Cs4Mg2Zn2As3P [Fmm2, No. 42] / OFR2 (remark: doubtful) / hole eff. mass (directional harmonic avg.) 0.590 m0
lithium indium sulfide [R3m, No. 160] / PBEsol+D3(BJ)+SOC / hole eff. mass (directional harmonic avg.) 0.707 m0
BaTiWO6 [P312] / LDA / hole eff. mass (directional harmonic avg.) 1.068 m0
SrCaMgP2 [Cmc21, No. 36] / r²SCAN / hole eff. mass (directional harmonic avg.) 0.512 m0
ScLuTe3 [Cmc21] / SOGGA11 / hole eff. mass (directional harmonic avg.) 0.411 m0
Cs2TlCl3 [Immm, No. 71] / r2SCAN+SOC (remark: doubtful) / hole eff. mass (directional harmonic avg.) 1.456 m0
TiSi3C4 [R3m, No. 160] / AM05 / hole eff. mass (directional harmonic avg.) 0.738 m0
Y3Al2InN6 [C2/m, No. 12] / r²SCAN / hole eff. mass (directional harmonic avg.) 0.593 m0
Cs6Au2I3Br [C2] / PBEsol (remark: doubtful) / hole eff. mass (directional harmonic avg.) 1.786 m0
AgCd2InSe4 [Cm, No. 8] / r2SCAN+D3(BJ)-ATM (remark: doubtful: the gap is so narrow that the bands may be inverted) / hole eff. mass (directional harmonic avg.) 0.155 m0
CaTlSeI [R3m, No. 160] / r2SCAN+rVV10 / hole eff. mass (directional harmonic avg.) 0.464 m0
Sr4Ga6O12Te [I-43m, No. 217] / MGGAC (remark: doubtful) / hole eff. mass (directional harmonic avg.) 7.033 m0
CsRb2InBr2Cl2 [P2/m, No. 10] / vdW-DF-cx (remark: doubtful) / hole eff. mass (directional harmonic avg.) 1.999 m0
Sn2Pb2S3Se [Cm, No. 8] / HSE06 / hole eff. mass (directional harmonic avg.) 0.128 m0
Cs2SeN2 [R-3m] / SCAN / hole eff. mass (directional harmonic avg.) 1.706 m0
Mg3GeC2N6 [C2/m] / HSE06 / hole eff. mass (directional harmonic avg.) 1.027 m0